Crystal & Symmetry & System & Functional & Remark & Result \\
\hline
Ca2Mn2Rh2AsP3 & C2 & - & r²SCAN & - & crystallographic density Dx 5.852 g/cc; mean NN distance 2.445 Å; lattice constant a 5.633 Å; lattice constant b 10.08 Å; lattice parameter c 5.636 Å; cell angle beta (conventional cell) 90.26 deg \\
MgHgS2 & R-3m & - & r2SCAN+D3(BJ) & doubtful & conduction-band effective mass 0.29 mₑ \\
ScIr3 & Pm-3m & lattice parameters set to TiIr3 values & HSEsol & without LO-TO splitting & top zone-centre optical mode 299 1/cm \\
RbNaZrF6 & P312 & - & GGA-PBEsol & - & calculated bandgap 7.18 eV \\
HfSiO4 & P63mc & lattice parameters set to TiSiO4 values & HSE06+BSE & - & binding energy Eb of the lowest-energy direct exciton 1.194 eV; n_BSE(589 nm) 1.571 \\
NaGaGeO4 & I-4 & - & G0W0+BSE & - & binding energy Eb of the lowest-energy direct exciton 0.863 eV; E_opt (first bright exciton) 5.997 eV; n_BSE(589 nm) 1.662 \\
CrB-type YSi & - & - & LAK & - & average DOS within approximately ±0.2 eV of the Fermi level 0.452 states/eV per atom; ⟨vF⟩ 4.851 10⁵ m/s \\
La2FeZnO6 & R-3 & - & r²SCAN & doubtful & formation energy -2.68 eV atom⁻¹ \\
MgCdTe2 & Pm & - & r²SCAN & - & mean Te–neighbor distance (4 nearest neighbors) 2.844 Å \\
CuZr2Sb3 & P-4m2 & - & r²SCAN & - & average DOS within approximately ±0.2 eV of the Fermi level 0.486 states/eV per atom; Hill-averaged shear modulus GH 46.81 GPa; aggregate Young's modulus Y (VRH) 120.9 GPa; C11 150.4 GPa; C12 71.30 GPa; C13 65.76 GPa \\
Fe2CrCSn & P4/mmm & -3% uniaxial deformation along [001] & r²SCAN & - & average strain perpendicular to the loading direction 0.471 % \\
Lu3ScIn4 & I4/mmm & - & PET-MAD-S 1.6 (machine-learned potential) & - & compression modulus 56 GPa \\
ZnGa4As4S & R3m & - & PET-OMAD-S (machine-learned potential) & - & lowest optical phonon frequency at Γ (imaginary shown as negative) 40.78 1/cm; Tr(κL)/3 at 300 K 17.72 W/(m K); κ_lat ⊥ c at 300 K 19.09 W/(m K); c-axis lattice thermal conductivity at 300 K 14.97 W/(m K); direction-averaged lattice contribution to the thermal conductivity at 300 K with every element isotopically pure 18.02 W/(m K) \\
Mg2Sc2Pd & I4/mmm & - & optB88-vdW & - & average DOS within approximately ±0.2 eV of the Fermi level 0.732 states/eV per atom \\
CaTiGa & P4/nmm & lattice parameters set to CaScGa values & GGA-PBEsol & - & phonon-limited basal-plane resistivity at 300 K 39.90 micro-ohm cm; ρph(300 K) along c 96.97 micro-ohm cm; e-ph coupling constant 0.218; electronic mean free path ℓ at 300 K 6.169 nm \\
Ge3Sn & P-4m2 & - & r2SCAN+SOC & - & average DOS within approximately ±0.2 eV of the Fermi level 0.031 states/eV per atom \\